Calculated properties

The (N_{O}–Ge_{Si}) defect complex in α-quartz silica (charge +1, spin 1, about C1 symmetry, nucleus: O with 1 Si at 1.63 Å and 1 Ge at 1.70 Å, 2.89 Å from the atom with the most spin) was studied in DD-PBE0 on HSE06 geometries, where its ¹⁷O isotropic hyperfine coupling constant equals -0.06 MHz, its oxygen-17 anisotropic hyperfine constant b, defined by A∥ = a + 2b equals -1.61 MHz, its quadrupolar coupling constant χ of oxygen-17 equals -7.27 MHz and its spin density integrated over the atom's Voronoi cell equals 0.015 electrons.